With vdW-DF-C09, we obtain for a thin film exposing the (101) face of Cu₃YSr₂O₆ (about 11 Å thick, orientation given in the ordered crystal's axes, with silver in place of the outermost copper) an E_vac − E_F of 3.63 eV. With PET-OMat-S (machine-learned potential), we obtain for a (100)-oriented Pd₃Pt₂Fe₄ surface in C2/m (16.0 Å thick film) an E_surf of 1.96 J/m^2. With DFT (PBEsol), we obtain for Al2SbP in P-4m2 a Debye temperature from elastic constants of 364.1 K. Calculations on Y2Ni3 in Cmce with vdW-DF-cx yield a DOS within ~0.2 eV of E_F of 0.736 states/eV per atom. Calculations on a (001)-oriented NiTaB surface in Cmcm (4.6 Å thick film) with DFT (PBEsol) yield an E_surf of 3.46 J/m^2. With HSEsol+SOC, we obtain for a (110)-oriented GaNi₂La₂ surface in Cmmm (11.3 Å thick film) (remark: doubtful: it includes the strain energy of another functional's geometry) an E_surf of 1.21 J/m^2. Calculations on Al₂Ag₂PtRhTi₂ in P-4m2 with HSE06 hybrid DFT yield an atomic volume of 15.4 Å^3/atom. Calculations on a (110)-oriented PtSnS₂Te₂ surface in Imm2 (10.8 Å thick film) with HSE06 hybrid DFT yield a calculated band gap of 0.62 eV. With PET-OMat-S (machine-learned potential), we obtain for Ga₆PdNi₃Ca in Amm2 a transverse elastic wave velocity in the polycrystal of 2.145 km s⁻¹ and a Debye temperature from elastic constants of 286.8 K. Calculations on the (010) surface of AgAl3 in Pmmn (8.0 Å film) with WC yield an E_vac − E_F of 4.41 eV. Calculations on a F_{O} center (site 5 of 7) in V₂BaP₄O₁₄ in P-1 (1-in-28 replacement) with DFT-LDA yield a cell spin magnetic moment of 9 μ_B and a largest on-site spin moment of 2.097 μ_B. Calculations on a (10-10)-oriented Zr₂Hf surface in P6/mmm (8.6 Å thick film) with r2SCAN meta-GGA yield a ⟨d_NN⟩ of 2.922 angstrom, a film thickness t from the outermost nuclear positions of 7.117 angstrom and a min. internuclear distance of 2.820 angstrom.